Relaxed structures from a DFT study of these cases:
- the O-S pair (interstitial O and S on Ru's site) in Ru (P63/mmc); 96-site supercell
- interstitial O in Ru (P63/mmc); 96-site supercell
- S on Ru's site in Ru (P63/mmc); 96-site supercell

They can include metastable forms, forms that only their symmetry keeps from distorting, and reference structures, such as a clean host or a free molecule. Many lattices were held, and may come from another functional. Learned potentials proposed many of the starting structures, and made any amorphous part.

A supercell with interstitial O and S in place of Ru (1 O, 95 Ru and 1 S atoms), relaxed in r2SCAN:
97
Lattice="10.8325 0 0 -5.4162 9.3812 0 0 0 12.8055" pbc="T T T"
Ru -0.008 1.567 1.072
Ru 2.716 1.567 1.072
Ru 5.425 1.568 1.069
Ru 8.116 1.568 1.069
Ru -1.362 3.915 1.07
Ru 1.354 3.917 1.073
Ru 4.07 3.915 1.07
Ru 6.77 3.909 1.066
Ru -2.708 6.254 1.062
Ru 0.002 6.256 1.067
Ru 2.706 6.256 1.067
Ru 5.416 6.254 1.062
Ru -4.062 8.591 1.062
Ru -1.352 8.59 1.064
Ru 1.354 8.596 1.069
Ru 4.06 8.59 1.064
Ru 1.354 0.774 3.174
Ru 4.078 0.771 3.183
Ru 6.77 0.777 3.197
Ru 9.463 0.771 3.183
Ru -0.005 3.136 3.188
Ru 2.713 3.136 3.188
Ru 5.42 3.126 3.201
Ru 8.121 3.126 3.201
Ru -1.352 5.467 3.197
Ru 1.354 5.468 3.195
Ru 4.061 5.467 3.197
Ru 6.77 5.464 3.189
Ru -2.693 7.798 3.178
Ru 0.001 7.812 3.196
Ru 2.707 7.812 3.196
Ru 5.401 7.798 3.178
Ru -4.062 8.438 5.246
Ru -0.107 1.61 5.262
Ru 2.816 1.61 5.262
Ru 5.416 1.557 5.325
Ru 8.124 1.557 5.325
Ru -1.348 3.901 5.332
Ru 1.354 3.909 5.335
Ru 4.056 3.901 5.332
Ru 6.77 3.902 5.337
Ru -2.703 6.241 5.324
Ru 0.003 6.248 5.332
Ru 2.705 6.248 5.332
Ru 5.411 6.241 5.324
Ru -1.344 8.587 5.338
Ru 1.354 8.591 5.333
Ru 4.052 8.587 5.338
O 1.354 0.717 6.168
Ru 4.125 0.769 7.474
Ru 6.77 0.79 7.466
Ru 9.416 0.769 7.474
Ru -0.022 3.146 7.483
Ru 2.73 3.146 7.483
Ru 5.406 3.12 7.471
Ru 8.134 3.12 7.471
Ru -1.361 5.471 7.471
Ru 1.354 5.462 7.47
Ru 4.069 5.471 7.471
Ru 6.77 5.479 7.469
Ru -2.664 7.758 7.467
Ru 0.002 7.813 7.47
Ru 2.706 7.813 7.47
Ru 5.373 7.758 7.467
S 1.354 1.111 8.199
Ru 5.425 1.565 9.619
Ru 8.116 1.565 9.619
Ru -1.362 3.932 9.618
Ru 1.354 3.928 9.617
Ru 4.07 3.932 9.618
Ru 6.77 3.914 9.601
Ru -2.713 6.268 9.61
Ru 0.001 6.259 9.605
Ru 2.707 6.259 9.605
Ru 5.421 6.268 9.61
Ru -4.062 8.597 9.574
Ru -1.342 8.599 9.599
Ru 1.354 8.606 9.609
Ru 4.05 8.599 9.599
Ru -0.12 1.637 9.719
Ru 2.828 1.637 9.719
Ru 5.421 3.135 11.741
Ru 8.12 3.135 11.741
Ru -1.357 5.485 11.744
Ru 1.354 5.476 11.744
Ru 4.065 5.485 11.744
Ru 6.77 5.478 11.733
Ru -2.711 7.831 11.728
Ru 0.001 7.819 11.74
Ru 2.708 7.819 11.74
Ru 5.419 7.831 11.728
Ru 1.354 0.788 11.758
Ru 4.089 0.769 11.773
Ru 6.77 0.786 11.75
Ru 9.452 0.769 11.773
Ru -0.006 3.159 11.772
Ru 2.714 3.159 11.772

A supercell with interstitial O and S in place of Ru (1 O, 95 Ru and 1 S atoms), relaxed in r2SCAN:
97
Lattice="10.8325 0 0 -5.4162 9.3812 0 0 0 12.8055" pbc="T T T"
Ru 0.006 1.56 1.085
Ru 2.721 1.567 1.054
Ru 5.424 1.565 1.056
Ru 8.126 1.564 1.065
Ru -1.354 3.907 1.065
Ru 1.351 3.91 1.076
Ru 4.067 3.909 1.064
Ru 6.775 3.906 1.062
Ru -2.705 6.247 1.056
Ru 5.419 6.25 1.064
Ru 0.003 6.253 1.063
Ru 2.708 6.254 1.065
Ru -4.059 8.587 1.054
Ru -1.346 8.595 1.057
Ru 1.357 8.598 1.063
Ru 4.06 8.602 1.076
Ru 1.395 0.758 3.126
Ru 4.093 0.778 3.174
Ru 6.765 0.782 3.185
Ru 9.498 0.77 3.225
Ru 0.02 3.116 3.225
Ru 2.712 3.144 3.174
Ru 5.422 3.128 3.193
Ru 8.116 3.132 3.184
Ru -1.357 5.477 3.185
Ru 1.355 5.475 3.191
Ru 4.063 5.472 3.19
Ru 6.772 5.467 3.193
Ru -2.689 7.793 3.174
Ru 0.002 7.816 3.189
Ru 2.706 7.816 3.191
Ru 5.404 7.806 3.174
Ru 2.825 1.637 5.23
S -0.638 1.932 5.245
Ru -4.067 8.461 5.23
Ru 8.014 1.541 5.343
Ru 5.401 1.557 5.339
Ru 4.057 3.905 5.333
Ru 6.753 3.919 5.34
Ru -1.389 4.016 5.343
Ru 1.411 3.966 5.338
Ru -2.71 6.27 5.339
Ru -0.013 6.257 5.336
Ru 2.696 6.261 5.337
Ru 5.417 6.26 5.333
Ru 4.041 8.521 5.338
Ru -1.346 8.595 5.328
Ru 1.345 8.609 5.336
O 1.133 0.91 5.758
Ru 4.063 0.783 7.487
Ru 6.751 0.785 7.486
Ru 9.48 0.778 7.478
Ru 0.004 3.128 7.478
Ru 2.71 3.138 7.487
Ru 5.408 3.128 7.472
Ru 8.118 3.131 7.488
Ru -1.366 5.487 7.486
Ru 1.348 5.479 7.474
Ru 4.062 5.473 7.476
Ru 6.765 5.479 7.472
Ru -2.709 7.817 7.487
Ru -0.004 7.82 7.473
Ru 2.7 7.82 7.474
Ru 5.408 7.81 7.487
Ru 1.357 0.78 7.678
Ru -0.024 1.577 9.634
Ru 2.736 1.584 9.64
Ru 5.413 1.563 9.61
Ru 8.12 1.565 9.61
Ru -1.358 3.912 9.61
Ru 1.344 3.913 9.595
Ru 4.056 3.912 9.608
Ru 6.77 3.909 9.6
Ru -2.71 6.257 9.61
Ru -0.001 6.258 9.608
Ru 2.705 6.256 9.603
Ru 5.411 6.257 9.608
Ru -4.066 8.565 9.64
Ru -1.351 8.598 9.608
Ru 1.351 8.598 9.608
Ru 4.053 8.606 9.595
Ru 1.351 0.783 11.741
Ru 4.07 0.78 11.735
Ru 6.773 0.783 11.738
Ru 9.476 0.777 11.743
Ru 0.003 3.131 11.743
Ru 2.703 3.135 11.746
Ru 5.418 3.13 11.733
Ru 8.126 3.126 11.735
Ru -1.353 5.469 11.738
Ru 1.357 5.473 11.739
Ru 4.061 5.473 11.74
Ru 6.769 5.469 11.733
Ru -2.703 7.812 11.735
Ru 0.003 7.816 11.739
Ru 2.709 7.815 11.739
Ru 5.407 7.818 11.746

A supercell with interstitial O and S in place of Ru (1 O, 95 Ru and 1 S atoms), relaxed in r2SCAN:
97
Lattice="10.8325 0 0 -5.4162 9.3812 0 0 0 12.8055" pbc="T T T"
Ru -0.007 1.564 1.062
Ru 2.718 1.569 1.068
Ru 5.426 1.569 1.061
Ru 8.118 1.569 1.061
Ru -1.359 3.914 1.061
Ru 1.355 3.918 1.06
Ru 4.068 3.915 1.062
Ru 6.772 3.91 1.059
Ru -2.708 6.244 1.06
Ru 5.42 6.246 1.059
Ru 0.003 6.252 1.065
Ru 2.714 6.258 1.059
Ru -4.06 8.593 1.065
Ru -1.341 8.599 1.059
Ru 1.355 8.599 1.064
Ru 4.055 8.601 1.056
Ru 1.348 0.783 3.166
Ru 4.086 0.775 3.171
Ru 6.767 0.78 3.195
Ru 9.454 0.774 3.167
Ru -0.005 3.15 3.168
Ru 5.42 3.13 3.194
Ru 8.113 3.13 3.188
Ru 2.709 3.151 3.168
Ru -1.356 5.471 3.194
Ru 1.357 5.475 3.189
Ru 4.059 5.467 3.194
Ru 6.771 5.462 3.194
Ru -2.681 7.792 3.168
Ru 0 7.816 3.187
Ru 2.701 7.815 3.19
Ru 5.389 7.798 3.165
Ru -0.156 1.649 5.213
Ru 2.843 1.64 5.222
Ru -4.033 8.389 5.182
Ru 5.41 1.557 5.33
Ru 8.119 1.558 5.325
Ru -1.352 3.909 5.324
Ru 1.348 3.91 5.332
Ru 4.044 3.905 5.33
Ru 6.767 3.903 5.332
Ru -0.006 6.249 5.332
Ru 2.703 6.245 5.318
Ru 5.419 6.245 5.325
Ru -2.695 6.251 5.34
Ru -1.353 8.597 5.32
Ru 1.339 8.597 5.329
Ru 4.047 8.6 5.325
O 1.324 0.727 6.002
S 4.939 7.669 7.397
Ru 4.065 0.788 7.492
Ru 6.767 0.785 7.467
Ru 9.451 0.854 7.49
Ru -0.005 3.118 7.494
Ru 2.703 3.119 7.494
Ru 5.407 3.132 7.468
Ru 8.114 3.125 7.468
Ru 4.043 5.436 7.468
Ru 6.817 5.435 7.468
Ru -1.353 5.466 7.47
Ru 1.35 5.47 7.467
Ru -2.68 7.804 7.497
Ru -0.05 7.823 7.466
Ru 2.632 7.814 7.468
Ru 1.379 0.77 7.875
Ru 5.423 1.566 9.608
Ru 8.123 1.568 9.613
Ru -1.351 3.91 9.61
Ru 1.353 3.919 9.614
Ru 4.058 3.916 9.611
Ru 6.772 3.91 9.601
Ru -2.705 6.262 9.606
Ru 0.004 6.257 9.605
Ru 2.708 6.255 9.612
Ru 5.439 6.281 9.596
Ru -1.341 8.602 9.626
Ru 1.345 8.598 9.603
Ru 4.069 8.599 9.608
Ru -0.055 1.599 9.685
Ru 2.787 1.615 9.697
Ru -4.031 8.541 9.711
Ru 4.08 0.782 11.749
Ru 6.773 0.782 11.738
Ru 9.468 0.781 11.746
Ru 5.421 3.133 11.732
Ru 8.123 3.13 11.734
Ru -1.352 5.476 11.736
Ru 1.36 5.48 11.74
Ru 4.067 5.477 11.735
Ru 6.77 5.474 11.724
Ru 0.007 7.818 11.744
Ru 2.706 7.818 11.736
Ru 5.411 7.815 11.74
Ru 1.357 0.793 11.757
Ru 0 3.14 11.75
Ru 2.713 3.147 11.758
Ru -2.686 7.81 11.761

A supercell with interstitial O and S in place of Ru (1 O, 95 Ru and 1 S atoms), relaxed in r2SCAN:
97
Lattice="10.8325 0 0 -5.4162 9.3812 0 0 0 12.8055" pbc="T T T"
Ru 0.01 1.558 1.05
Ru 2.727 1.565 1.066
Ru 5.431 1.563 1.068
Ru 8.127 1.562 1.063
Ru -1.351 3.908 1.063
Ru 1.367 3.913 1.06
Ru 4.075 3.904 1.061
Ru 6.779 3.904 1.059
Ru -2.7 6.242 1.068
Ru 5.426 6.246 1.061
Ru 0.009 6.251 1.059
Ru 2.713 6.251 1.067
Ru -4.054 8.583 1.066
Ru -1.341 8.592 1.065
Ru 1.361 8.593 1.059
Ru 4.065 8.586 1.06
Ru 1.357 0.78 3.173
Ru 4.075 0.777 3.19
Ru 6.768 0.78 3.189
Ru 9.464 0.775 3.176
Ru -0.001 3.143 3.176
Ru 2.711 3.136 3.185
Ru 5.42 3.13 3.192
Ru 8.118 3.131 3.18
Ru -1.353 5.475 3.189
Ru 1.356 5.477 3.187
Ru 4.064 5.471 3.193
Ru 6.769 5.467 3.192
Ru -2.698 7.809 3.19
Ru 0.002 7.816 3.19
Ru 2.705 7.814 3.187
Ru 5.41 7.81 3.185
Ru -0.106 1.625 5.258
Ru 2.806 1.624 5.274
Ru 5.404 1.565 5.323
Ru 8.108 1.566 5.303
Ru -1.364 3.922 5.303
Ru 1.356 3.924 5.319
Ru 4.05 3.909 5.328
Ru 6.767 3.911 5.323
Ru -2.715 6.264 5.323
Ru -0.006 6.26 5.326
Ru 2.703 6.257 5.327
Ru 5.41 6.265 5.328
Ru -4.065 8.485 5.274
Ru -1.349 8.597 5.342
Ru 1.346 8.601 5.326
Ru 4.05 8.59 5.319
O 1.353 0.782 6.26
Ru 9.377 0.759 7.4
Ru 8.128 3.125 7.444
Ru -0.031 3.226 7.4
Ru 4.074 0.785 7.485
Ru 6.737 0.793 7.455
Ru 2.707 3.121 7.492
Ru 5.408 3.129 7.46
Ru -1.381 5.495 7.455
Ru 1.35 5.478 7.455
Ru 4.062 5.473 7.455
Ru 6.764 5.479 7.46
Ru -2.705 7.805 7.485
Ru 0 7.818 7.466
Ru 2.701 7.818 7.455
Ru 5.421 7.821 7.492
Ru 0.985 0.995 8.162
Ru 5.424 1.556 9.607
Ru 8.113 1.554 9.585
Ru -1.352 3.923 9.585
Ru 4.075 3.903 9.605
Ru 6.785 3.9 9.591
Ru 1.409 3.951 9.592
Ru 0.006 6.246 9.599
Ru 5.428 6.246 9.605
Ru -2.698 6.252 9.607
Ru 2.706 6.256 9.598
Ru 4.053 8.531 9.592
Ru -1.346 8.595 9.6
Ru 1.364 8.599 9.599
Ru 2.823 1.595 9.699
Ru -4.032 8.484 9.699
S -0.336 1.757 9.903
Ru 9.48 0.749 11.741
Ru 6.785 0.777 11.741
Ru 0.029 3.143 11.741
Ru 5.432 3.123 11.732
Ru 8.131 3.123 11.732
Ru -1.343 5.462 11.741
Ru 1.365 5.467 11.738
Ru 4.071 5.467 11.74
Ru 6.782 5.461 11.732
Ru 0.014 7.81 11.735
Ru 2.719 7.811 11.738
Ru 1.392 0.76 11.765
Ru 4.098 0.768 11.767
Ru 2.725 3.136 11.754
Ru -2.678 7.794 11.767
Ru 5.417 7.798 11.754

A supercell with interstitial O and S in place of Ru (1 O, 95 Ru and 1 S atoms), relaxed in r2SCAN:
97
Lattice="10.8325 0 0 -5.4162 9.3812 0 0 0 12.8055" pbc="T T T"
Ru -0.003 1.566 1.065
Ru 2.71 1.565 1.078
Ru 5.421 1.569 1.072
Ru 8.121 1.566 1.063
Ru -1.356 3.914 1.062
Ru 1.354 3.914 1.073
Ru 4.069 3.91 1.072
Ru 6.766 3.907 1.065
Ru -2.705 6.25 1.062
Ru 0.003 6.256 1.069
Ru 2.706 6.255 1.063
Ru 5.417 6.25 1.063
Ru -4.061 8.596 1.065
Ru -1.35 8.596 1.073
Ru 1.354 8.597 1.063
Ru 4.065 8.601 1.069
Ru 1.349 0.779 3.196
Ru 4.057 0.78 3.206
Ru 6.763 0.781 3.193
Ru 9.466 0.783 3.182
Ru -0.004 3.146 3.172
Ru 2.704 3.123 3.206
Ru 5.412 3.124 3.214
Ru 8.116 3.13 3.191
Ru -1.355 5.472 3.195
Ru 1.356 5.473 3.2
Ru 4.058 5.466 3.193
Ru 6.769 5.464 3.191
Ru -2.694 7.804 3.172
Ru 0.001 7.819 3.2
Ru 2.704 7.816 3.189
Ru 5.411 7.806 3.182
Ru 2.689 1.553 5.313
Ru 5.408 1.55 5.336
Ru 8.081 1.584 5.305
Ru -0.034 1.691 5.257
Ru -1.353 3.902 5.323
Ru 1.337 3.899 5.331
Ru 4.047 3.909 5.336
Ru 6.77 3.909 5.334
Ru 5.412 6.206 5.305
Ru -2.714 6.259 5.323
Ru 0.001 6.255 5.328
Ru 2.714 6.267 5.333
Ru -3.968 8.507 5.257
Ru -1.371 8.59 5.331
Ru 1.368 8.598 5.333
Ru 3.991 8.559 5.319
O 0.058 0.034 6.484
Ru 4.087 0.765 7.473
Ru 6.776 0.788 7.475
Ru 9.346 0.868 7.502
Ru 5.41 3.124 7.471
Ru 8.116 3.116 7.472
Ru -0.016 3.188 7.476
Ru 2.706 3.157 7.473
Ru -1.365 5.466 7.468
Ru 1.362 5.469 7.463
Ru 4.07 5.474 7.475
Ru 6.756 5.471 7.472
Ru 5.425 7.66 7.502
Ru -2.664 7.774 7.476
Ru 0.001 7.826 7.463
Ru 2.68 7.801 7.493
S 1.749 1.01 7.906
Ru 0.001 1.581 9.59
Ru 5.432 1.563 9.62
Ru 8.128 1.571 9.625
Ru -1.354 3.916 9.615
Ru 1.349 3.925 9.615
Ru 4.069 3.923 9.62
Ru 6.769 3.908 9.609
Ru -2.702 6.251 9.615
Ru 0.007 6.258 9.6
Ru 2.709 6.253 9.612
Ru 5.424 6.253 9.625
Ru -4.046 8.591 9.59
Ru -1.342 8.587 9.615
Ru 1.354 8.601 9.612
Ru 4.07 8.604 9.612
Ru 2.807 1.621 9.728
Ru 1.354 0.782 11.746
Ru 6.777 0.786 11.747
Ru 9.486 0.782 11.736
Ru 0.006 3.13 11.733
Ru 5.421 3.13 11.745
Ru 8.125 3.132 11.739
Ru -1.346 5.477 11.742
Ru 1.351 5.475 11.743
Ru 4.069 5.476 11.747
Ru 6.774 5.47 11.739
Ru -2.703 7.822 11.733
Ru 0.001 7.814 11.743
Ru 2.715 7.822 11.734
Ru 5.42 7.824 11.736
Ru 4.092 0.77 11.777
Ru 2.713 3.159 11.777
